compound & space group & theory & result \\
\hline
C$_6$H$_8$N$_2$NiO$_4$S & Cmcm & r2SCAN+rVV10 & CBM effective mass 32.00 m_e \\
TiNbWAl & P4mm & DFT (r2SCAN) & compression modulus 170 GPa \\